Pd3Tl2Se2 (R-3m, No. 166)
functional: DFT (r2SCAN)
bulk modulus B0: 54 GPa